r2SCAN predicts that Hf6IrSn2 in P-62m has a unscreened plasma energy of free electrons of 4.13 eV, a least unscreened plasma energy over polarisations of 1.98 eV, a lowest plasmon of 17.70 eV, a sunlight absorbed by an opaque piece of 45 %, a daylight through a 10 nm film of 25 % and a width of hyperbolic range of 0.00 eV.
r2SCAN gives ZrZnInGa in Pmmm an absorption of a small sphere in water (400 to 700 nm) of 10 μm²/μm³ and an absorption of a small sphere in water (700 to 1350 nm) of 6.3 μm²/μm³.
r2SCAN predicts that cubic Re3As7 in Im-3m has a mean Bader charge (Re) of 0.34 e and a mean Bader charge (As) of -0.15 e.
HSE06 predicts that monoclinic TiH2Se2 in C2/m has a theoretical band gap of 0.00 eV.
r²SCAN+rVV10 gives triclinic C8H8Cu3Na2O16 in P-1 a nearest neighbours (H–C) of 1.10 Å, a nearest neighbours (C–O) of 1.24 Å, a nearest neighbours (Cu–O) of 1.94 Å and a nearest neighbours (Na–O) of 2.29 Å.
r2SCAN gives Fe3NiRh4 in Pmmm a field gradient Vzz (Ni) of -2.83 ×10²¹ V/m², a field gradient's asymmetry (Ni) of 0.50, a quadrupole coupling size (Ni) of 11.1 MHz and a highest NQR line (Ni) of 5.76 MHz.
r2SCAN predicts that monoclinic Sr6ZnIr2O12 in C2/m has an elastic constant (C44) of 63.1 GPa, an elastic constant (C55) of 62.7 GPa, an elastic constant (C66) of 77.4 GPa, an elastic constant (C15) of -0.7 GPa, an elastic constant (C25) of -0.9 GPa and an elastic constant (C35) of 1.2 GPa.
r²SCAN + spin-orbit coupling gives Ca3GeBr8 in R-3m a valence spin splitting of 0.00 meV, a valence spin splitting coefficient α of 0.00 eV Å, a conduction spin splitting of 0.00 meV and a conduction spin splitting coefficient α of 0.00 eV Å.